Simulation summary

## SnGe7 (space group Amm2), neutral Ge vacancy (site 3 of 5), 32-atom cell
GFN1-xTB (tight binding) results
density of states within about 0.4 eV of the Fermi energy: 0.236 states/eV per atom